Calculated properties

RPBE gives La2C (R-3m) (compare: elements) an E_g (RPBE) of 0.00 eV.